Crystal	Space group	Theory	Remark	ΔE_mix vs. R-3c LiWO3 and R-3c InWO3 [meV/atom]
LiInW2O6	No. 225	PET-MAD-S 1.6 (machine-learned potential)	doubtful: the cell and its end members may not have kept one structure	56.72